1. InAl2PAs2 [P3m1]: PBEsol atomic volume 23.7 A^3/atom